First-principles data

Formula, Space group, Case, Theory, Result
zinc blende SiSn, -, -, PBEsol, volume 26.9 A^3/atom
Pb2HfTiO6, Fm-3m, -, r2SCANh, computed bandgap energy 3.62 eV
Zr₂GeSiO₈, No. 47, -, PBE, volume 11.2 A^3/atom
VTi₂HfO₈, No. 3, under uniaxial strain of -1% in the [010] direction, LDA, maximum first-shell bond length around vanadium 1.927 angstrom; ⟨ε⊥⟩ 0.449 %
Pb₄SeTe₃, No. 166, -, PET-OMAD-S (machine-learned potential), ΔHf -0.41 eV/atom
CoRh, No. 187, (10-10) plane strained biaxially by -1.2%, PBEsol, DOS within ~0.2 eV of EF 1.264 states/eV per atom; average electron speed at the Fermi level 3.272 10⁵ m/s; spin polarization around the Fermi energy 3.20 %; highest spin moment of any atom 1.841 μB; energy relative to the unstrained structure 5.494 meV per atom; average in-plane stress (tensile positive) -5.674 GPa
tetragonal TiPbO₃, -, "ε_biax = -3.6% in the (110) plane, all other strains zero", PBE, directional harmonic mean hole mass ⟨1/mh*⟩⁻¹ 0.498 m0; energy relative to the unstrained structure 23.71 meV per atom; average in-plane stress (tensile positive) -8.089 GPa
Fe12Pt3Pd, I4/mmm, -, PBEsol, lattice parameter a 5.179 angstrom; unit-cell parameter c 14.74 angstrom; calculated density 11.44 g/cm³; nearest-neighbor distance averaged over all atoms 2.589 angstrom; shortest Fe nearest-neighbour distance 2.589 angstrom; maximum first-shell bond length around iron 2.605 angstrom
Al₆Ni₅Co, No. 10, (001) plane strained biaxially by -0.8%, PBE, lattice parameter a 6.382 angstrom; length of lattice vector b 2.874 angstrom; unit-cell parameter c 8.187 angstrom; calculated density 5.955 g/cm³; nearest-neighbor distance averaged over all atoms 2.484 angstrom; shortest Co nearest-neighbour distance 2.471 angstrom
rock-salt TiN, Fm-3m, +0.75% biaxial strain in the (001) plane, PET-OMAD-S (machine-learned potential), softest optical mode frequency at q = 0 (negative if unstable) 512.2 cm-1
Cd4P2Se, P-6m2, on the lattice of Cd4As2Se, r2SCAN, computed bandgap energy 0.00 eV
rock salt BeS, -, -, r2SCAN, E − EZB 616.8 meV per atom